Simulation summary

CsSnBiI<sub>4</sub>Br<sub>2</sub> (Cc)
functional: DFT (r2SCAN)
remark: doubtful: it includes the strain energy of another functional's geometry
formation energy referenced to the P-31c phases of CsSnBiBr<sub>6</sub> and CsSnBiI<sub>6</sub>: -1.352 meV per atom